DFT results

Formula; Space group; Functional; Remark; B0 [GPa]
AsSeF; P2_1/m; rVV10; -; 22
Sc3AlN; P6_3/mmc; MACE-MPA-0 (machine-learned potential); -; 74
NbV2Rh3; P4/mmm; GGA-PBEsol; -; 252
Sc2InO; R-3m; SevenNet-0 (machine-learned potential); doubtful: it relaxed to a cell whose proportions differ from the given one's by over 8%; 107
CuGePTe; R3m; WC; -; 69
Y3ZrTi2N6; C2/m; GGA-PBEsol; -; 220
C2BrNO; P-1; rVV10; -; 9
TiSn3O8; C222; GGA-PBEsol; -; 164